Computed values

Calculations on H interstitial (H_i) near the interface, m-ZrO<sub>2</sub>(001) on a-SiO<sub>2</sub> (0.1 Å into the amorphous SiO2 from interface 1, bonded to 1 O at charge +1, bonded to 1 Si + 1 Zr at charge -1) with TASK (remark: one site in one model; a metastable level in HSE06; the H stays a proton, with its electrons on the stack's own atoms; a charge may be bound only by the small cell; the same calculation in HSE06 missed its lab check) yield a CTL (+1/0) relative to the m-ZrO<sub>2</sub> VBM of 4.88 eV and a CTL (0/-1) relative to the m-ZrO<sub>2</sub> VBM of 3.00 eV.